We ran GW (G0W0 from r²SCAN) on P on the O site (PO) (site 2 of 2) in Y3ScO6 (R-3, No. 148) (1 in every 24 substituted) and found that its calculated max. energy gap near EF is 2.690 eV and its calculated energy gap between occupied and unoccupied states is 2.048 eV. When the (010) surface of MgCd2Te3 (Cc) (6.9 Å film) is calculated with DFT (PBEsol), the electron affinity is 3.6 eV. We ran HSE06 hybrid DFT on a (110)-oriented film of CrTi2Te4 (approximately 7 Å thick, indexed in the ordered unit cell, with S on the outermost Te sites) (remark: doubtful) and found that its highest spin magnetic moment among all atomic sites is 3.700 μB. When ordered GaAs0.5Sb0.5 (P1, No. 1) is calculated with r2SCAN meta-GGA, the a-axis lattice constant is 4.179 Å, the unit-cell parameter b is 4.180 Å and the c-axis length is 27.41 Å. We ran HSE06 hybrid DFT on the K2HgGeSe4 (100) surface (I-42m, No. 121) (film thickness 11.9 Å) and found that its calculated smallest direct gap is 2.668 eV. When La3NiSn (P63/mmc, No. 194) is calculated with r²SCAN+rVV10, the heat of formation is -0.5 eV atom⁻¹. When a neutral Y-on-Al antisite (YAl) (site 2 of 2) in YSc2RhAl3Si2 (Amm2, No. 38) (pure-element reservoirs, 36-atom supercell) is calculated with DFT (PBEsol), the energy of formation is 2.0 eV. We ran DFT-LDA on TaW3Se8 (Imm2, No. 44) and found that its near-Fermi-level density of states (DOS, window half-width ≈ 0.4 eV) is 0.291 states/eV per atom. When a neutral O interstitial in Al7As5Sb2 (I-4m2) (28-atom cell) is calculated with r2SCAN meta-GGA, the largest displacement magnitude among host-lattice atoms is 0.823 Å. We ran DFT (PBEsol) on Ag8Sn (I4/mmm, No. 139) and found that its lowest q = 0 optical phonon frequency ν_opt (minus sign if imaginary) is 81.26 cm⁻¹. We ran r2SCAN meta-GGA on the RuSbAs (001) surface (P21/c, No. 14) (film thickness 11.4 Å) and found that its specific surface energy is 1.8 J m⁻². We ran DFT (PBEsol) on the BaVN3 (100) surface (Cmcm, No. 63) (film thickness 6.4 Å) (remark: doubtful: the cells may differ in a second way, such as a distortion that only some of them made, so their differences needn't come from the stated change) and found that its work function φ is 3.0 eV. When a neutral O-site vacancy (VO) in lutetium(III) phosphate (I41/a, No. 88) (pure-element reservoirs, 24-atom supercell) is calculated with SevenNet-0 (machine-learned potential), the energy of formation is 5.1 eV. When IrBiS (Pca21, No. 29) is calculated with HSE06 hybrid DFT, the me* is 0.91 m₀. When Cl substituting for Se (site 3 of 3) in ZrSn2Se6 (P-3m1) (1 in 24) is calculated with DFT-LDA, the calculated energy gap between occupied and unoccupied states is 0.000 eV. When the In2Ga2S3Se3 (100) surface (C2, No. 5) (film thickness 14.3 Å) is calculated with r2SCAN meta-GGA, the electron affinity is 5.3 eV. When a Mn substitutional (MnW) (12-fold site) in beta-wolfram (1 in every 32 substituted) is calculated with MACE-MPA-0 (machine-learned potential), the energy of substitution is 0.0 eV. We ran r2SCAN meta-GGA on Bi on the Te site (BiTe) in Ga2SnTe (I-42d, No. 122) (1 in every 10 substituted) and found that its a-axis lattice constant is 6.199 Å, its c-axis length is 12.49 Å, its mean distance between the dopant and its 4 nearest neighbours is 2.733 Å and its volumetric strain based on volume per atom is 0.089 %. When a neutral As-on-Al antisite (site 4 of 4) in Al8PAs7 (R3) (64-atom cell) is calculated with CAM-B3LYP, the calculated max. energy gap near EF is 3.494 eV and the calculated energy gap between occupied and unoccupied states is 3.494 eV. We ran SevenNet-0 (machine-learned potential) on Zr2TaMoC4 (P2/m, No. 10) and found that its atomic volume is 12 A^3/atom. We ran DFT (PBEsol) on PbCdSn2Te4 (Pmmm, No. 47) and found that its ρ is 7.242 g cm⁻³, its average nearest-neighbor distance is 3.078 Å, its a-axis lattice constant is 4.415 Å, its unit-cell parameter b is 6.289 Å, its c-axis length is 8.814 Å and its average distance from Te to its 6 nearest neighbors is 3.129 Å. When K2NbCl6 (P4/mnc) is calculated with r2SCAN meta-GGA, the near-Fermi-level density of states (DOS, window half-width ≈ 0.4 eV) is 0.808 states/eV per atom. We ran WC on InGa4PN3Sb (Cm) and found that its near-Fermi-level density of states (DOS, window half-width ≈ 0.4 eV) is 0.149 states/eV per atom. When Sc substituting for Mo in A15 Mo3Pt (Pm-3n) (1 in 24) is calculated with r²SCAN+SOC, the near-Fermi-level density of states (DOS, window half-width ≈ 0.4 eV) is 0.970 states/eV per atom.